Computed values

PBEsol run on HfSiC2 (space group P3m1), neutral C vacancy (site 2 of 6), 36-atom cell finished: mean outward shift of the defect site's first shell of neighbours = 0.041 Å, largest shift of a host atom = 0.205 Å
PBE+D3(BJ) run on WMoS3Te (space group P3m1), neutral vacancy on the tellurium sublattice (next to 3 Mo), 36-atom supercell finished: mean outward shift of the defect site's first shell of neighbours = -0.039 Å, largest shift of a host atom = 0.052 Å
r2SCAN run on ZnCr2O4 (space group I41/amd), neutral vacancy on the oxygen sublattice, 28-atom supercell finished: mean outward shift of the defect site's first shell of neighbours = -0.104 Å, largest shift of a host atom = 0.318 Å
PBE run on ZrNbN2 (space group P-3m1), neutral vacancy on the nitrogen sublattice (next to 6 Zr), 32-atom supercell finished: mean outward shift of the defect site's first shell of neighbours = 0.030 Å, largest shift of a host atom = 0.030 Å